Calculated properties

crystal & system & functional & remark & initial-state ΔBE(O 1s) vs. the O mean in the defect-free film [eV] & initial-state O 1s core-level binding energy shift relative to the same atom in the defect-free structure [eV] \\
\hline
amorphous In-Ga-Zn oxide (In:Ga:Zn = 3:1:1) & O atom (bonded to 2 In, 1 Ga and 1 Zn; 3.55 Å from the defect) at an O vacancy (charge +2; the missing O was bonded to 2 In and 2 Zn; nearest metals Zn at 2.2 Å, Zn at 2.7 Å, In at 2.9 Å, Ga at 3.1 Å and Ga at 3.1 Å) & r2SCAN & not checked against measurements; a learned potential made the glass; without the cell's charged background, about 0.2 eV higher per unit of positive charge; with the core hole its sign may differ & 0.52 & 0.32 \\